DFT results

formula  symmetry  case  theory  remark  result
pristine W(110)  -  reaction [S]* + SiH2I2 → I* + [S]SiH2I* at a full inhibitor layer of butanethiol (bound by BuSH → C4H9* + S* + ½ H2; 2.7 per nm²), simulation cell cross-section 1.48 nm²  r²SCAN+rVV10  not checked against measurements  transition-state energy (relative to the separated reactants) 0.07 eV; activation barrier (from the adsorbed state) 0.66 eV; reaction energy (from the separated reactants to the adsorbed products) -0.37 eV; reaction energy (from the separated reactants to the separated products) 3.40 eV
Ti2N  No. 136  silver dopant on a nitrogen site, element-rich limits at μi = μi(pure element) or where a vacancy formation energy reaches zero, other compounds neglected  RPBE on r²SCAN geometries  not checked against measurements  solution energy (Ti-rich, Ag from bulk Ag) 4.79 eV; solution energy (N-rich, Ag from bulk Ag) 8.34 eV
gaseous ZrHF2⁺  -  singlet, cation of: difluorohydridozirconium  ωB97X-D3(BJ)  -  Hirshfeld charge on the Zr atom 1.42 e; Hirshfeld charge on the H atom -0.09 e; Hirshfeld charge on each F atom -0.17 e
one B atom in Al(111) (substitutional site, top surface layer)  -  optimized geometry has B off its nominal site  RPBE on rescaled rev-vdW-DF2 geometries  the same calculation in rev-vdW-DF2 missed its lab check on pure metals  substitution energy (B taken from gaseous BH3 minus 3/2 H2, Al returned to solid Al) 0.80 eV; segregation energy (from the like site 4.7 Å deep, negative if this site is favored) -0.18 eV
a-In–Ga–Zn–O with cation ratio In:Ga:Zn = 5:1:3  -  O atom (bonded to 1 In and 2 Zn; to 1 In and 3 Zn without the defect; 2.75 Å from the defect) at interstitial H (charge -1; as H on metal; nearest metals Zn at 1.7 Å, In at 1.8 Å, Zn at 2.6 Å, Zn at 3.1 Å and Ga at 3.2 Å)  HSE06 on r²SCAN geometries  such values missed their lab check; a learned potential made the glass; usually not the lowest form at this charge  quadrupole coupling C_Q of ¹⁷O 1.42 MHz
amorphous InGaZnO4 of low density (5.53 g/cm³)  -  O atom (bonded to 1 In, 1 Ga and 1 Zn; 3.26 Å from the defect) at interstitial H (charge -1; as a hydroxyl; nearest metals Zn at 2.6 Å, In at 2.8 Å, Ga at 2.9 Å, Ga at 2.9 Å and In at 3.1 Å)  DFT (r2SCAN)  not checked against measurements; a learned potential made the glass; it may ionize in a larger cell; metals trap two of the electrons, and in HSE06 such forms are almost never as stable as charge +1; without the cell's charged background, about 0.2 eV higher per unit of positive charge; with the core hole its sign may differ  initial-state O 1s binding-energy shift (relative to its element's mean in the defect-free film) 0.12 eV; initial-state O 1s binding-energy shift (relative to the same atom without the defect) 0.04 eV
wurtzite GaN  -  complex formed by silicon incorporated on the gallium sublattice and the hydrogen interstitial (Si_Ga–Hᵢ), charge 0, Cs symmetry, local vibrational mode: the 6th highest of 11, mostly of atoms other than the defect's H and Si  DFT (r2SCAN)  may lie within the host's longitudinal optical band  share of the mode's kinetic energy (on an N 1.82 Å from the defect's Si, the highest in share of 3 such) 0.25; share of the mode's kinetic energy (on an N 1.82 Å from the defect's Si, the 2nd highest in share of 3 such) 0.19; share of the mode's kinetic energy (on an N 1.82 Å from the defect's Si, the 3rd highest in share of 3 such) 0.14; share of the mode's kinetic energy (on a nearby N, the highest in share of 3 such) 0.10; share of the mode's kinetic energy (on a nearby N, the 2nd highest in share of 3 such) 0.10; share of the mode's kinetic energy (on a nearby N, the 3rd highest in share of 3 such) 0.09
(001)-oriented TiO₂/GeO₂ superlattice in the rutile structure  -  repeated bilayer of 3 and 3 cation planes, free of stress, Amm2, ideal rutile basis ordered so that a ≤ b  DFT (PBEsol)  the same calculation in PBEsol on the r2SCAN+rVV10 structure missed its lab check  optical permittivity along a 5.69; optical permittivity along b 5.69; optical permittivity along c 6.42
an isolated pair of neutral Ar and Hg atoms  -  lowest electronic state found, relative to the separate atoms  scalar-relativistic LDA  not checked against measurements  interaction energy (1.3 Å apart) 47.79 eV; interaction energy (1.4 Å apart) 32.62 eV; interaction energy (1.5 Å apart) 22.41 eV; interaction energy (1.6 Å apart) 15.50 eV; interaction energy (1.8 Å apart) 7.569 eV; interaction energy (2 Å apart) 3.758 eV
silicon (100) surface in the 2×1 reconstruction with one fluorine atom at each end of every dimer  -  etch step (*Si)SnF3 + HF(g) → *SiH + SnF4(g) (HF breaking the last Sn-Si back bond; once the site has reacted with 2 F2; Sn in place of the reacting Si atom), supercell cross-section 1.18 nm²  r²SCAN+rVV10  this method missed its lab check on barriers  activation barrier (from the adsorbed state) 1.87 eV; transition-state energy (relative to the separated reactants) 1.38 eV
one Nb atom on substrate-free graphene with a complex of one C vacancy and 3 N substitutionals on its rim sites  -  -  r²SCAN+rVV10  this method missed its lab check; the saddle is unconfirmed  energy relative to the free atom (at the transition state for passing through) -3.35 eV; energy relative to bulk Nb (at the transition state for passing through) 3.42 eV; energy relative to an adatom on the pristine sheet (at the transition state for passing through) -2.10 eV
single gas-phase pair of neutral Ar and Sb atoms  -  lowest electronic state found, head-on collision, vs. center-of-mass energy  scalar-relativistic LDA  not checked against measurements  distance of closest approach (at 1000 eV) 0.594 Å; distance of closest approach (at 3000 eV) 0.4005 Å
surface reaction cyclo[CH(O)CHCHCHCHCH](ads) → C₆H₆(ads) + O(ads) on Ir(111)  -  -  r²SCAN+rVV10//rev-vdW-DF2  the same calculation in rev-vdW-DF2 missed its lab check  activation barrier from the adsorbed reactant 1.32 eV
gas-phase AlCl₂⁺ production via e⁻ + AlCl₂(NH₂) → AlCl₂⁺ + NH₂ + 2e⁻  -  -  ωB97M-V//ωB97X-D3(BJ)  not checked against measurements  thermochemical threshold energy at 0 K 12.37 eV
single gas-phase pair of neutral Al and Ti atoms  -  lowest state found, E_int/Vnn, with Vnn the nuclear repulsion energy  scalar-relativistic r²SCAN  not checked against measurements; r2SCAN's free Ti atom has a configuration that isn't the lowest in CCSD(T)  screening function (0.8 Å apart) 0.0320; screening function (0.9 Å apart) 0.0238; screening function (1 Å apart) 0.0171; screening function (1.1 Å apart) 0.0121; screening function (1.2 Å apart) 0.00843; screening function (1.3 Å apart) 0.00594
Σ3 (22-1)/(001)[1-10] ATGB in CsCl-type NiAl  -  -  DFT (PBEsol)  not checked against measurements  grain boundary energy 0.600 J/m²
amorphous SiO2 with 4.1 OH per nm²  -  reaction O-H* + Ta(NtBu)(NMe2)3 → O-Ta(NtBu)(NMe2)2* + HNMe2 (Ta(NtBu)(NMe2)3 = (tert-butylimido)tris(dimethylamido)tantalum), 1.45 nm² cell  HSE06-D3(BJ)//r²SCAN+rVV10  not checked against measurements; one patch of a glass that a learned potential made; the slab has a lower form  reaction energy (from the separated reactants to the adsorbed products) -2.19 eV; reaction energy (from the separated reactants to the separated products) -1.52 eV; reaction energy (from the separated reactants to the separated products, with the surface annealed) -1.66 eV; desorption energy of the gaseous product 0.67 eV
subsurface interstitial H under the Al/Sc-terminated Al3Sc(111) surface  -  the most weakly bound atom of an adsorbed layer of 10.3 H atoms/nm² (9 per cell), with the others left on the surface, most stable site 2.15 to 4.3 Å deep  rev-vdW-DF2  this method missed its lab check on pure metals  energy relative to H on the surface 0.67 eV
substrate-free cubic CeO₂ film (Fm-3m fluorite phase, (100) orientation, 3 cation layers)  -  uncovered surfaces  r²SCAN on r²SCAN+rVV10 geometries  not checked against measurements  surface energy (mean of both faces) 1.6 J/m²; energy relative to the bulk cubic (fluorite, Fm-3m) phase 977.6 meV per cation; magnitude of the difference between its faces' vacuum levels 0.00 eV
a-In–Ga–Zn–O with cation ratio In:Ga:Zn = 1:2:1  -  In atom (neighbours O at 2.09, 2.14, 2.20, 2.24, 2.24 and 2.34 Å; nearest metal Ga at 2.95 Å; 4.74 Å from the defect) at an O vacancy (charge +1; the missing O was bonded to 1 In, 1 Ga and 1 Zn; nearest metals Ga at 1.9 Å, Zn at 2.0 Å, In at 2.6 Å, In at 3.1 Å and Ga at 3.4 Å)  LAK on r²SCAN geometries  not checked against measurements; a learned potential made the glass; the isotropic part lacks core polarization; this form is never the stable one in HSE06  isotropic ¹¹⁵In hyperfine coupling 126 MHz; principal ¹¹⁵In hyperfine value (smallest in size) 123 MHz; principal ¹¹⁵In hyperfine value (middle in size) 123 MHz; principal ¹¹⁵In hyperfine value (largest in size) 131 MHz
a-InGaO (In:Ga = 1:1)  -  O atom (neighbours In at 2.11 Å (which has 5 O), In at 2.21 Å (5 O), In at 2.21 Å (6 O), In at 2.34 Å (7 O); 2.97 Å from the defect) at an O vacancy holding two H (charge +1; as H2; the missing O was bonded to 1 In and 2 Ga; nearest metals Ga at 1.8 Å, In at 2.1 Å, Ga at 3.0 Å, Ga at 3.0 Å and Ga at 3.2 Å)  HSE06 on r²SCAN geometries  a learned potential made the glass; it may ionize in a larger cell; this form is never the stable one in HSE06  net s spin on the atom (in its PAW sphere) 0.010 electrons; net p spin on the atom (in its PAW sphere) 0.067 electrons
In-substituted wurtzite GaN (16.7% cation-site substitution)  -  (0001) film, biaxial strain ε = -2%, one Ga₄₀In₈N₄₈ quasirandom cell, no domain walls  DFT (r2SCAN)  not checked against measurements  piezoelectric constant e33 0.60 C/m²; piezoelectric constant e31 -0.64 C/m²; piezoelectric constant e15 -0.42 C/m²; piezoelectric constant e31,f of a clamped film -0.80 C/m²
Pt  Fm-3m  Zn on Pt's site at the coherent twin boundary on (111)  RPBE on r²SCAN geometries  not checked against measurements  segregation energy (on the site nearest the fault plane, negative if bound) 0.015 eV; segregation energy (on the lowest site near the fault, negative if bound) -0.012 eV
a-In–Ga–Zn–O with cation ratio In:Ga:Zn = 10:1:1  -  O atom (bonded to 4 In; 3.42 Å from the defect) at interstitial H (charge -1; as H on metal; nearest metals In at 1.8 Å, In at 2.0 Å, Ga at 3.2 Å, In at 3.3 Å and Zn at 3.5 Å)  DFT (r2SCAN)  such values missed their lab check; a learned potential made the glass; usually not the lowest form at this charge  quadrupole coupling C_Q of ¹⁷O 2.80 MHz; field-gradient asymmetry η 0.67